Simulation summary

Sn2Te2SeS (Pm)
functional: r²SCAN
ρ_calc: 5.565 g/cm^3
average nearest-neighbour interatomic distance: 2.757 Å
unit-cell parameter a: 6.664 Å
lattice parameter b: 3.955 Å
length of lattice vector c: 6.834 Å
β (conventional cell): 90.03 deg

Y₂Br₄ICl (Cm)
functional: HSE06+D3
ρ_calc: 3.681 g/cm^3
average nearest-neighbour interatomic distance: 2.765 Å
unit-cell parameter a: 7.179 Å
lattice parameter b: 12.43 Å
length of lattice vector c: 7.127 Å
β (conventional cell): 110.7 deg

La₂PTe (P4/mmm)
functional: r²SCAN
ρ_calc: 5.832 g/cm^3
average nearest-neighbour interatomic distance: 3.140 Å
unit-cell parameter a: 4.448 Å
length of lattice vector c: 6.281 Å
average distance from the P site to its 6 nearest neighbors: 3.143 Å

LiAgB₂Te₄ (I4̄)
functional: HSE
ρ_calc: 5.687 g/cm^3
average nearest-neighbour interatomic distance: 2.403 Å
unit-cell parameter a: 6.107 Å
length of lattice vector c: 10.13 Å
average distance from the Te site to its 2 nearest neighbors: 2.286 Å

SnZn₃SSe₃ (P3m1)
functional: HSE
ρ_calc: 4.803 g/cm^3
average nearest-neighbour interatomic distance: 2.480 Å
unit-cell parameter a: 3.997 Å
length of lattice vector c: 14.59 Å
average distance from the Sn site to its 4 nearest neighbors: 2.918 Å

BaNa2Y (P4/mmm)
functional: r²SCAN
ρ_calc: 2.765 g/cm^3
average nearest-neighbour interatomic distance: 3.709 Å
unit-cell parameter a: 3.709 Å
length of lattice vector c: 11.89 Å
average distance from the Na site to its 13 nearest neighbors: 3.986 Å

KLiBe2As2 (P-3m1)
functional: r²SCAN
ρ_calc: 3.143 g/cm^3
average nearest-neighbour interatomic distance: 2.512 Å
unit-cell parameter a: 3.823 Å
length of lattice vector c: 8.930 Å
average distance from the As site to its 3 nearest neighbors: 2.210 Å

Be₂ZnCdSe₄ (Pc)
functional: r²SCAN
ρ_calc: 5.059 g/cm^3
average nearest-neighbour interatomic distance: 2.315 Å
unit-cell parameter a: 6.404 Å
lattice parameter b: 6.693 Å
length of lattice vector c: 10.12 Å
β (conventional cell): 129.2 deg

VSe₂ (P4₂/mnm)
functional: GGA-PBEsol
ρ_calc: 5.919 g/cm^3
average nearest-neighbour interatomic distance: 2.403 Å
unit-cell parameter a: 5.971 Å
length of lattice vector c: 3.287 Å
average distance from the Se site to its 3 nearest neighbors: 2.425 Å

Zn₂Ga₂Sn₂Sb₅As (C2)
functional: r²SCAN
ρ_calc: 5.557 g/cm^3
average nearest-neighbour interatomic distance: 2.623 Å
unit-cell parameter a: 6.214 Å
lattice parameter b: 18.45 Å
length of lattice vector c: 6.211 Å
β (conventional cell): 90.23 deg

Sn4Si3Ge3 (Cm)
functional: r²SCAN
ρ_calc: 4.902 g/cm^3
average nearest-neighbour interatomic distance: 2.497 Å
unit-cell parameter a: 21.71 Å
lattice parameter b: 4.213 Å
length of lattice vector c: 5.979 Å
β (conventional cell): 105.7 deg

NbMo₂SiC₄ (P3m1)
functional: r²SCAN
ρ_calc: 6.098 g/cm^3
average nearest-neighbour interatomic distance: 1.978 Å
unit-cell parameter a: 3.429 Å
length of lattice vector c: 9.652 Å
average distance from the Nb site to its 4 nearest neighbors: 2.086 Å

KFeI4 (P-4)
functional: GGA-PBEsol
ρ_calc: 4.119 g/cm^3
average nearest-neighbour interatomic distance: 2.708 Å
unit-cell parameter a: 8.722 Å
length of lattice vector c: 6.387 Å
average distance from the K site to its 4 nearest neighbors: 3.660 Å

Ti2GaN (R3m)
functional: r²SCAN
ρ_calc: 5.771 g/cm^3
average nearest-neighbour interatomic distance: 2.249 Å
unit-cell parameter a: 2.985 Å
length of lattice vector c: 20.08 Å
minimum Ga–neighbor distance d_min: 2.773 Å
lab value: Ti2GaN (P63/mmc): density = 5.75 g/cm³ (theoretical density from lattice parameters)

SrSnO₃ (R3̄)
functional: r²SCAN
ρ_calc: 5.741 g/cm^3
average nearest-neighbour interatomic distance: 2.139 Å
unit-cell parameter a: 5.610 Å
length of lattice vector c: 16.20 Å
average distance from the Sr site to its 6 nearest neighbors: 2.533 Å
lab value: SrSnO3 (perovskite, Pnma): density = 6.434 g/cm³ (from unit-cell volume)

CsRbK₂BeAs₂ (R3m)
functional: HSE
ρ_calc: 2.820 g/cm^3
average nearest-neighbour interatomic distance: 2.920 Å
unit-cell parameter a: 5.804 Å
length of lattice vector c: 27.57 Å
mean separation ⟨d⟩ between cesium and its 10 closest neighbors: 3.912 Å
mean separation ⟨d⟩ between rubidium and its 10 closest neighbors: 3.897 Å

HfZrSnC (P6̄m2)
functional: r²SCAN
ρ_calc: 9.392 g/cm^3
average nearest-neighbour interatomic distance: 2.487 Å
unit-cell parameter a: 3.356 Å
length of lattice vector c: 14.52 Å
average distance from the Hf site to its 3 nearest neighbors: 2.271 Å

Al₄SbP₃ (Amm2)
functional: r²SCAN
ρ_calc: 2.971 g/cm^3
average nearest-neighbour interatomic distance: 2.408 Å
unit-cell parameter a: 3.990 Å
lattice parameter b: 7.997 Å
length of lattice vector c: 11.30 Å
average distance from the Sb site to its 4 nearest neighbors: 2.573 Å

Co₄Sb₃AsS₄ (P1)
functional: HSE
ρ_calc: 6.993 g/cm^3
average nearest-neighbour interatomic distance: 2.332 Å
unit-cell parameter a: 5.753 Å
lattice parameter b: 5.761 Å
length of lattice vector c: 5.761 Å
mean separation ⟨d⟩ between arsenic and its 4 closest neighbors: 2.409 Å

LaSiAl3 (I4mm)
functional: r²SCAN
ρ_calc: 4.082 g/cm^3
average nearest-neighbour interatomic distance: 2.709 Å
unit-cell parameter a: 4.255 Å
length of lattice vector c: 11.14 Å
average distance from the Si site to its 5 nearest neighbors: 2.595 Å

Mg2AsPSe6 (R3)
functional: HSE06+D3
ρ_calc: 4.210 g/cm^3
average nearest-neighbour interatomic distance: 2.339 Å
unit-cell parameter a: 6.428 Å
length of lattice vector c: 20.78 Å
mean separation ⟨d⟩ between phosphorus and its 4 closest neighbors: 2.216 Å
mean separation ⟨d⟩ between arsenic and its 4 closest neighbors: 2.302 Å

PtHg₂Zn₃ (P4/mmm)
functional: r²SCAN
ρ_calc: 12.81 g/cm^3
average nearest-neighbour interatomic distance: 2.788 Å
unit-cell parameter a: 3.009 Å
length of lattice vector c: 11.34 Å
average distance from the Hg site to its 12 nearest neighbors: 2.975 Å

Cu2ZnGeSe2STe (P1)
functional: r²SCAN
ρ_calc: 5.453 g/cm^3
average nearest-neighbour interatomic distance: 2.358 Å
unit-cell parameter a: 5.616 Å
lattice parameter b: 5.619 Å
length of lattice vector c: 6.854 Å
mean separation ⟨d⟩ between sulfur and its 4 closest neighbors: 2.307 Å

Ir₂RhTe₃S₆ (C2/m)
functional: GGA-PBEsol
ρ_calc: 7.033 g/cm^3
average nearest-neighbour interatomic distance: 2.430 Å
unit-cell parameter a: 6.168 Å
lattice parameter b: 10.68 Å
length of lattice vector c: 7.885 Å
β (conventional cell): 105.1 deg